## As2S9 in R32
r2SCAN+rVV10 results
formation energy: 0.03 eV per atom

## Mn(H₂PO₄)₂ in C2/c, (001) slab
r2SCAN+U+rVV10 results
remark: perhaps lowered by a distortion
surface energy: 0.21 J/m²

## orthorhombic La₂Ti₂O₇ in Cmc2₁
r2SCAN meta-GGA results
depth of the self-trapped electron's level: 0.94 eV
electron self-trapping energy: 0.29 eV

## pyrite-type ZnO₂, ion: O, by: vacancy, charge: 0, directions: 3
a learned potential (on structures that it relaxed and DFT didn't) results
migration barrier for O by vacancies in a neutral cell in all three directions, by a learned potential: 1.99 eV

## AgInTeSe in I2₁2₁2₁
r2SCAN+rVV10 results
shear modulus: 13 GPa
Young's modulus: 35 GPa

## Tl₃₁Cu(P₂O₇)₈ in P3
r2SCAN meta-GGA results
volume: 16.9 Å³ per atom

## Ba₂NbSi₂ in Ibam, (010) slab
r2SCAN+rVV10 results
surface energy: 0.49 J/m²

## LaMg₂Ru in Cmcm, (112) slab
r2SCAN meta-GGA results
work function: 3.07 eV